Calculated properties

DFT-r2SCAN predicts that InGaAlAs3 (Pmm2) has a lowest Γ-point phonon frequency excluding acoustic modes (imaginary reported as negative) of 48.25 1/cm, an isotropic average of the lattice thermal conductivity tensor at 300 K of 19.32 W/m-K and an average κ_L at 300 K (isotopically pure) of 19.43 W/m-K.
HSE06+D3(BJ) predicts that GaInTe3 (Cmc21) (+4.5% [100] uniaxial strain) has a calculated E_gap of 0.74 eV.
r2SCAN+rVV10 gives ZnTi2N MAX phase (-1.2% [1-100] uniaxial strain) a mean density of states in a window of roughly ±0.2 eV centred on E_F of 0.518 states/eV per atom, a strain energy per atom of 1.809 meV per atom and a stress along the uniaxial loading direction (positive for tension) of -3.441 GPa.
rev-vdW-DF2 predicts that AlB2N3 (Cm) (-2% [100] uniaxial strain) (remark: without LO-TO splitting) has an ω_max(Γ) of 1292 1/cm.